Computed values

BaInCr2O8 (space group #147)
functional: r2SCAN+U
logarithmic derivative of the magnetic moment with respect to volume: -0.08
B: 25.5 GPa

Ba2GaUO6 (space group #225)
functional: r2SCAN+U
mean Bader charge on barium atoms: 1.58 e
mean Bader charge on gallium atoms: 1.99 e
mean Bader charge on uranium atoms: 2.73 e
mean Bader charge on oxygen atoms: -1.31 e

Ba4SmRu3O12 (space group #8)
functional: r²SCAN
hole mass along the b-axis: 4.5 mₑ

In2Sn5 (space group #166)
functional: r²SCAN
5s-projected electron count per In site in the occupied bands: 1.4
normalized first moment of the occupied In 5s projected density of states about EF: -4.42 eV
5p-projected electron count per In site in the occupied bands: 1.6
normalized first moment of the occupied In 5p projected density of states about EF: -4.00 eV
5s-projected electron count per Sn site in the occupied bands: 1.7
normalized first moment of the occupied Sn 5s projected density of states about EF: -6.49 eV

Tl2AtBr (space group #166)
functional: r2SCAN+rVV10
mean Bader charge on thallium atoms: 0.60 e
mean Bader charge on astatine atoms: -0.52 e
mean Bader charge on bromine atoms: -0.67 e

Ti8Pt3Ag (space group #123)
functional: r²SCAN
Im ε_inter at ħω = 3 eV: 12
Im ε_inter at ħω = 5 eV: 11

AgRuF6 (space group #216)
functional: r²SCAN
main component Vzz of the EFG tensor at Ag: -0.005 ×10²¹ V/m²
silver electric field gradient (EFG) asymmetry parameter: 0.00
main component Vzz of the EFG tensor at Ru: -0.094 ×10²¹ V/m²
ruthenium electric field gradient (EFG) asymmetry parameter: 0.00
magnitude of the Ru quadrupole coupling constant: 1.05 MHz
Ru NQR frequency ν_NQR (highest line): 0.314 MHz

Sr(VO)2(PO4)2 (space group Fdd2)
functional: r2SCAN+U
mean Sr Bader volume: 16.2 Å3
mean V Bader volume: 7.3 Å3
mean P Bader volume: 2.7 Å3
mean O Bader volume: 13.6 Å3

Mg2Al2Te2Se3 (space group P-3m1)
functional: r2SCAN+rVV10
linear pressure coefficient of Eg: -47.9 meV/GPa
computed volume deformation potential of the band gap aV: 1.55 eV
computed direct-gap volume deformation potential aV: 0.70 eV
B: 32.3 GPa

Sc2Ru3Al (space group P63/mmc)
functional: r²SCAN
mean Bader charge on scandium atoms: 1.54 e
mean Bader charge on ruthenium atoms: -1.53 e
mean Bader charge on aluminum atoms: 1.50 e

Sr3TaO6 (space group P21/c)
functional: r²SCAN
main component Vzz of the EFG tensor at Ta: -9.26 ×10²¹ V/m²
tantalum electric field gradient (EFG) asymmetry parameter: 0.91
magnitude of the Ta quadrupole coupling constant: 710 MHz
Ta NQR frequency ν_NQR (highest line): 139 MHz

Ti2WPd (space group #123)
functional: r²SCAN
optical reflectivity R at 450 nm: 60 %
optical reflectivity R at 550 nm: 67 %
optical reflectivity R at 633 nm: 66 %
optical reflectivity R at 650 nm: 65 %

RhPS (space group #198)
functional: r²SCAN
B/G ratio: 1.50
longitudinal wave speed cL: 7.35 km s⁻¹
transverse sound velocity: 4.37 km s⁻¹
mean sound velocity vm: 4.84 km s⁻¹
TD: 583 K
minimal lattice thermal conductivity (k_min): 1.5 W/m-K

C11H17NO5 (space group #4)
functional: r2SCAN+rVV10
mean Bader charge on carbon atoms: 0.54 e
mean Bader charge on hydrogen atoms: 0.06 e
mean Bader charge on oxygen atoms: -1.13 e
mean Bader charge on nitrogen atoms: -1.32 e

CaSnSb2 (space group #140), Mössbauer hyperfine parameters of 119Sn
functional: r2SCAN+rVV10
isomeric shift of Sn referred to CaSnO3 or SnO2: 2.21 mm/s
QS(Sn): -0.11 mm/s
main component Vzz of the EFG tensor at Sn: 1.35 ×10²¹ V/m²
tin electric field gradient (EFG) asymmetry parameter: 0.00

Zr2CuAu (space group #99)
functional: r²SCAN
shear elastic modulus: 53.8 GPa
elastic modulus: 142 GPa
Poisson ratio (ν): 0.32
density ρ: 9.85 g/cm3
B: 130 GPa
universal anisotropic index: 0.34